First-principles data

Calculations on the gas-phase reaction InF3(CO) → InF3 + CO with a collision-limit estimate on CCSD(T)//PBE0-D3(BJ) (remark: not checked against measurements) yield an upper-bound log10 k(p→∞) at 200 °C, with k in s⁻¹ of 11.4, an upper-bound log10 k(p→∞) at 300 °C, with k in s⁻¹ of 12.2 and an upper-bound log10 k(p→∞) at 400 °C, with k in s⁻¹ of 12.8.

With B2GP-PLYP-D3(BJ)//ωB97X-D3(BJ), we obtain for the gas-phase dissociation SeO(OH)2 → Se(OH)2 + O (remark: not checked against measurements) a bond strength (BDE, 0 K) of 4.06 eV.

Calculations on perovskite-type SrTiO3 in which barium replaces 3 of the strontium atoms in 4 formula units (lowest arrangement found, (001) film at -1% biaxial strain, space group Pm, pseudocubic axes a ≤ b) with PBEsol (remark: not checked against measurements; functionals give different space groups; for one orientation of the dopants; the cell is polar, so this may be a frozen ferroelectric's response; omits the quantum motion that keeps real SrTiO3 non-polar; includes local shifts around the defects) yield an ionic polarisation using formal charges of 20.9 μC/cm².

With r2SCAN+rVV10, we obtain for vacancy-compensated Sr-doped HfO2 (monoclinic, P21/c) with 6.25% Sr on cation sites and 3.12% vacancies on O sites (clamped to the polar phase's (001) plane at -2% biaxial strain, in its own lowest orientation, one quasi-random Hf30Sr2O62 cell) an average Born effective charge of Sr of 2.65 e, an average Born effective charge of Hf of 5.09 e and an average Born effective charge of O of -2.55 e.

Calculations on gaseous AlMeCl2 (name: dichloro(methyl)aluminium) with ωB97X-D3(BJ) yield a zero-point vibrational energy of 1.062 eV and a largest harmonic wavenumber of 3157 cm-1.

With r2SCAN+rVV10, we obtain for rutile TiO2 with 4 Ta for Ti and 1 Ti vacancy in 12 formula units (lowest arrangement found, stress-free, space group Pm, the ideal rutile cell's axes a ≤ b) (remark: this method missed its lab check; the rutile cell can't hold a distortion that may lower it; functionals disagree on whether it's polar; undoped rutile TiO2 comes out much too soft) an a-axis soft-mode frequency of 26 cm-1, a wavenumber of the soft transverse optical phonon polarised along b of 26 cm-1, a soft-mode wavenumber along c of 46 cm-1, a proportion of the ionic dielectric response along a arising from the soft phonon of 0.66, a fractional soft-mode contribution to ε_ion along b of 0.61 and a c-axis soft-mode contribution normalized to the c-axis ionic dielectric constant of 0.85.

Calculations on P substituting for Co at the coincidence interface of Si-terminated CoSi2(111) with Ta-terminated WC-type TaN(0001) (one solute atom per 0.86 nm², matched at 7:12 surface cells, rotated by 10.9°, TaN strained by -2.2% and -2.2%) with PBEsol (remark: the same calculation in r2SCAN missed its lab check; an idealized interface, with no sites tried inside the TaN; the conductor would break within itself first) yield an effect of solute on work of separation, per solute atom, Rice-Wang (positive = cohesion-enhancing, negative = embrittling), CoSi2-side fracture surface carrying the solute of -1.17 eV.

Calculations on gaseous Co(NMe2)⁺ (cation of: (dimethylamido)cobalt) with ωB97M-V//ωB97X-D3(BJ) yield a ground-state multiplicity of 4.

With CCSD(T)//ωB97X-D3(BJ), we obtain for the gas-phase reaction HfI4 + SiH3OH → Hf(OSiH3)I3 + HI (second reactant: a molecular model of a lone silanol, in its smallest model; surface modeled: silica) (remark: not checked against measurements; its basis overbinds saddles with such heavy atoms, so the barrier is probably too low) a Δ‡H at 298 K (singlet PES, referenced to separated reactants) of -4.1 kJ/mol.

Calculations on near-interfacial V_O defect with one F atom added, a-Al2O3 on a-InGaZnO4 (1.6 Å into the amorphous InGaZnO4 from interface 2) with HSE06 (remark: one site in one model) yield a net spin magnetic moment in charge state +1 of 0.00 μB, a d(F–Zn), shortest bond of the F atom, q = +1 of 1.948 angstrom and an IAO charge on the fluorine atom (q = +1) of -0.65 e.

Calculations on the gas-phase dissociative electron attachment e⁻ + Co(CO)(NO)(N2) → Co(CO)(NO)⁻ + N2 with r2SCAN-D4//ωB97X-D3(BJ) (remark: not checked against measurements) yield a thermochemical threshold Eth(0 K) of -0.57 eV.

With ωB97M-V//ωB97X-D3(BJ), we obtain for the gas-phase dissociation CF2=CH⁺ → CF2 + CH⁺ (parent molecule: 2,2-difluorovinyl radical) (remark: not checked against measurements; a ground state's spin is unsure) a ΔE_diss(0 K) of 5.37 eV.